monoclinic CaGe2O5, Zn(Ge) center (6-fold site), on 1 of 8 sublattice sites / PBEsol / substitution energy: 4.6 eV